Calculated properties

r²SCAN+D3(BJ) predicts that a neutral vacancy on the germanium sublattice in ZnLi2GeO4 [Pmn2_1, No. 31] (cell size N_atoms = 32) has a net spin moment of the cell of 4 μB and a largest spin moment on one atom of 0.792 μB.

r²SCAN+rVV10 predicts that P substituting for Se in Cs2Cd2OSe2 [C2/m] (1 in 8) has a net spin moment of the cell of 1 μB and a largest spin moment on one atom of 0.434 μB.